DFT results

compound	symmetry	functional	mass density [g/cm3]	electronic DOS g(E_F) [per eV per atom]
LiPdCuBe	P4/nmm, no. 129	DFT (PBEsol)	6.60	0.27